At the DFT (PBEsol) level, Al-site Si in Pt2CuAl (P4/mmm, No. 123) (1-in-8 replacement) shows a substitution energy E_sub of 1.0 eV.
According to PET-OMat-S (machine-learned potential), Pd-site Sb (site 2 of 2) in Ni3Ti-type TiPd3 (1-in-36 replacement) has a substitution energy E_sub of 0.9 eV.
According to DFT (PBEsol), Y-site Pt in yttrium hexaboride (YB6) (Pm-3m, No. 221) (1-in-4 replacement) has a substitution energy E_sub of 4.7 eV.
According to LAK, Mg-site Sr in post-perovskite magnesium metagermanate (1-in-6 replacement) (remark: doubtful: it includes the strain energy of another functional's geometry) has a substitution energy E_sub of 0.9 eV.
At the DFT (PBEsol) level, In-site Sn in Ti3Cu4In (P4/mmm, No. 123) (1-in-4 replacement) shows a substitution energy E_sub of -0.2 eV.
At the r2SCAN meta-GGA level, Pt-site Al in MgPtIn4 (I4/mcm, No. 140) (1-in-4 replacement) shows a substitution energy E_sub of 2.1 eV.
At the DFT (PBEsol) level, Se-site Sb in NiCo2Se4 (I4_1/amd, No. 141) (1-in-16 replacement) shows a substitution energy E_sub of 0.7 eV.
At the HSE06 hybrid DFT level, Ta-site Hf (site 1 of 2) in TiTaC (R3m, No. 160) (1-in-8 replacement) shows a substitution energy E_sub of 0.0 eV.
According to r2SCAN meta-GGA, Li substituting for Hg in Mg3Cd2HgS6 (P3m1) (1 in 4) has a substitution energy E_sub of -1.0 eV.
According to r2SCAN meta-GGA, Ni substituting for Co (next to 2 Cu and 6 Sn) in Co2AuCu3Sn6 (P312) (1 in 6) (remark: doubtful: it includes the strain energy of another functional's geometry) has a substitution energy E_sub of -0.5 eV.
According to DFT (PBEsol), Ba-site Na (site 2 of 3) in γ-Ba4Ta2O9 (P6_3/m, No. 176) (1-in-8 replacement) has a substitution energy E_sub of 3.9 eV.
At the DFT (PBEsol) level, Al-site Mg in Ti5Al2C3 (R-3m, No. 166) (1-in-8 replacement) shows a substitution energy E_sub of 1.2 eV.
According to HSE06 hybrid DFT, Sc substituting for Zr in Hf3Zr3FeBi2 (P31m) (1 in 9) has a substitution energy E_sub of -0.7 eV.
According to r2SCAN+D3(BJ)-ATM, N-site S (site 2 of 2) in Hf8CN4 (R-3m, No. 166) (1-in-8 replacement) (remark: doubtful: it includes the strain energy of another functional's geometry) has a substitution energy E_sub of 2.0 eV.
According to HSE06 hybrid DFT, Ni-site Pt in D019 Ni3In (1-in-18 replacement) (remark: doubtful: the cells may differ in a second way, such as a distortion that only some of them made, so their differences needn't come from the stated change) has a substitution energy E_sub of -1.5 eV.
At the r2SCAN+rVV10+SOC level, Ge-site Cd (6-fold site) in Al6Ge5 (R-3c, No. 167) (1-in-20 replacement) (remark: doubtful: it includes the strain energy of another functional's geometry) shows a substitution energy E_sub of 1.5 eV.